Calculated properties

compound, space group, system, functional, remark, result
(110) Heusler Ga2IrLi surface, -, -, DFT (r2SCAN), "on (110), nearest to Ir", "energy barrier for dissociating gaseous H2 on the surface (r²SCAN) 0.14 eV; adsorption energy ΔE_ads of H2 dissociated into neighboring fragments, calculated with r2SCAN -0.59 eV"
HfGe, Cmcm, (010) surface, DFT (r2SCAN), "on (010), next to Ge and Hf", "energy barrier for dissociating gaseous H2 on the surface (r²SCAN) 0.63 eV; activation barrier Ea for H2(ads) dissociation calculated with the r2SCAN functional 0.94 eV; transition-state energy ETS for dissociative adsorption of H2 (r²SCAN) 0.63 eV; adsorption energy ΔE_ads of H2 dissociated into neighboring fragments, calculated with r2SCAN 0.57 eV"
(0001) Ti8Hg4Mg8O11 surface, #164, -, DFT (r2SCAN), "on (0001), next to Hg", "energy barrier for dissociating gaseous H2 on the surface (r²SCAN) 2.04 eV; transition-state energy ETS for dissociative adsorption of H2 (r²SCAN) 2.04 eV; adsorption energy ΔE_ads of H2 dissociated into neighboring fragments, calculated with r2SCAN 1.74 eV"
(111) ZrCa2O4 surface, #55, -, DFT (r2SCAN), "on (111), next to Ca and O", "energy barrier for dissociating gaseous H2 on the surface (r²SCAN) 0.06 eV; activation barrier Ea for H2(ads) dissociation calculated with the r2SCAN functional 0.21 eV; transition-state energy ETS for dissociative adsorption of H2 (r²SCAN) 0.06 eV; adsorption energy ΔE_ads of H2 dissociated into neighboring fragments, calculated with r2SCAN -0.21 eV"